[r2SCAN molecular dynamics] amorphous SiO2 with 1.4 free OH per nm², one impact of a neutral 50 eV Ar atom, incident at 55° from the normal, on a line that passes 1.36 Å from O 3.6 Å below the top and 1.60 Å from O 4.2 Å below the top, slab at 0 K, depths below the host's highest atom, negative above it (remark: one trajectory, not a mean; a learned potential made the glass): projectile depth at 26 fs = -0.48 Å, projectile depth at 30.2 fs = -0.13 Å, projectile depth at 55.5 fs = 1.90 Å, projectile depth at 74.7 fs = 2.76 Å, projectile depth at 85.9 fs = 2.87 Å, projectile depth at 301.3 fs = 2.70 Å
[r2SCAN molecular dynamics] clean (100) surface of silicon with buckled dimers in a p(2×2) arrangement, one impact of a neutral 25 eV Ne atom, θ = 0° from the surface normal, impact parameter b = 1.79 Å (Si, top layer) and 0.84 Å (Si, depth 1.4 Å), T_slab = 0 K, depth = 0 at the topmost host atom, negative above (remark: one trajectory, not a mean): projectile depth at 0.8 fs = -2.77 Å, projectile depth at 5.1 fs = -2.12 Å, projectile depth at 9.3 fs = -1.47 Å, projectile depth at 13.6 fs = -0.82 Å, projectile depth at 18.1 fs = -0.18 Å, projectile depth at 22.9 fs = 0.45 Å